{"compound": "monoclinic HfO2", "space_group": "P21/c", "system": "Ca on Hf's site next to a vacancy of O, on the O site with 3 Hf neighbours at a mean 2.08 Å, net spin 1 μB at charge -1 and 0 μB at charge -2, in a metastable form at charge -2", "method": "HSE", "(-1/-2) level relative to the valence band maximum [eV]": 4.99, "(-1/-2) level's depth below the conduction band minimum [eV]": 0.73}
{"compound": "a-SiO2 (1.4 free OH nm⁻²)", "system": "etch step (*O)2SiF2 + HF(g) + H2O(g) → (*O)SiF3 + *OH + H2O(g) (HF breaking the Si-O back bond, with H2O as the proton's relay; once the site has reacted with 1 HF), Si site with initial bond lengths Si-F 1.58, 1.58 Å and Si-O 1.59, 1.61 Å, breaking the 1.61 Å bond, 1.45 nm² cell", "method": "HSE06-D3(BJ)//r2SCAN+rVV10", "remark": "one patch of a glass that a learned potential made; one site of one small amorphous model; the surface is metastable, as it has a lower form", "computed HOMO–LUMO gap of the thin slab before the step, including surface states [eV]": 7.12, "highest occupied orbital energy of the initial slab on the absolute vacuum scale [eV]": -9.14, "energy of the lowest unoccupied state of the initial slab, referenced to vacuum [eV]": -2.01}